First-principles data

MgRhAl (P-62m, no. 189)
functional: DFT (r2SCAN)
volume per atom: 16.1 A^3/atom

MgIn2PbCl6 (R3, no. 146)
functional: hybrid DFT (HSE06)
lowest zone-center optical phonon frequency (negative if imaginary): 28.88 cm-1